Calculated properties

In2AlGaN3Sb [Pm] by r2SCAN => volume 17 Å3/atom
Ta2Ru3C2N3 [P3m1] by SevenNet-l3i5 (machine-learned potential) => formation energy from the elements 0.0 eV per atom
Ba$_{2}$N [P4/nmm] by r2SCAN => electronic density of states near the Fermi level (within about 0.2 eV) 0.521 states/eV per atom, direction-averaged Drude plasma frequency 2.314 eV, Drude plasma frequency for light polarized in the basal plane 2.783 eV, c-axis Drude plasma frequency 0.765 eV, directionally averaged resistivity–mean free path product 41.68 10⁻¹⁶ Ω m², ρλ perpendicular to the c-axis 28.85 10⁻¹⁶ Ω m²
HfTa$_{2}$Mo [P4/mmm], at the lattice parameters of TiTa$_{2}$Mo by WC => electronic density of states near the Fermi level (within about 0.2 eV) 1.197 states/eV per atom, average Fermi velocity 4.571 10⁵ m/s
Mg6SSe2Te3 [Pm], +2.4% biaxial strain in the (100) plane by rVV10 => computed smallest direct gap 1.837 eV
Lu$_{5}$In [P4/mmm], at the lattice parameters of Y$_{5}$In by r2SCAN => frequency of the lowest Γ-point optical mode (negative values denote imaginary frequencies) 42.58 1/cm
CaGa$_{2}$SiPN$_{3}$ [Cm] by r2SCAN+D4 => hole effective mass (harmonic mean over directions) 1.429 m0
AgCuAl$_{4}$ [R$\bar{3}$m] by PBEsol => elastic tensor component C$_{33}$ 168.8 GPa, elastic tensor component C$_{44}$ 46.12 GPa, direction-averaged Drude plasma frequency 7.589 eV, Drude plasma frequency for light polarized in the basal plane 7.685 eV, c-axis Drude plasma frequency 7.394 eV, directionally averaged resistivity–mean free path product 10.03 10⁻¹⁶ Ω m²
MgCdZn$_{2}$Se$_{4}$ [P$\bar{4}$2m] by HSE06 => computed E$_{g}$ 2.4 eV
BaAuSiGe$_{2}$ [I4mm] by LDA => volume 21 Å3/atom
Fr2K2OI2 [I4/mmm] by optPBE-vdW => computed E$_{g}$ 1.1 eV
Sn$_{2}$HfSiO$_{6}$ [R3], -1% (0001) biaxial strain by r2SCAN+rVV10 => strain-induced change in total energy 2.509 meV atom⁻¹, mean in-plane stress σ$_{∥}$ (positive = tensile) -2.708 GPa